Calculations on the reaction Ir(MeCp)(cod)* → Ir(cyclo[C(CH2)CHCHCHCH])(cod)* + H* on Ir(111) precovered with 1.2 (MeCp) per nm² (1.61 nm² cell, cod: 1,5-cyclooctadiene) with harmonic transition-state theory on r2SCAN+rVV10//rev-vdW-DF2 (remark: the same calculation in rev-vdW-DF2 missed its lab check on clean surfaces' barriers; any barrier to entering the layer is left out; may be too fast, as any rise to the separated fragments isn't counted) yield a log10(reaction probability per collision from the gas) at 300 °C, site blocking by the layer ignored of 0.0.

Calculations on the reaction MoCl5* → MoCl4* + Cl* on Mo(110) precovered with 3.6 CH3 per nm² (1.12 nm² cell) with harmonic transition-state theory on r2SCAN+rVV10//rev-vdW-DF2 (remark: the same calculation in rev-vdW-DF2 missed its lab check on clean surfaces' barriers; the saddle has no imaginary mode on a rigid slab; the layer rearranges into a higher form than its reference, and a lower one may exist; may be too fast, as any rise to the separated fragments isn't counted) yield a log10(reaction probability per collision from the gas) at 300 °C, site blocking by the layer ignored of 0.0.